DFT results

Q: What does DFT (PBEsol) give for charge-compensated Tb-doped tetragonal HfO2 (P42/nmc) with Tb on 18.8% of cation sites and vacancies on 4.69% of O sites (stress-free, one quasi-random Hf26Tb6O61 cell) (remark: not checked against measurements; the tetragonal cell is distorted, and is tetragonal only on average; nearer to cubic than to tetragonal)?
A: The mean optical permittivity is 5.01.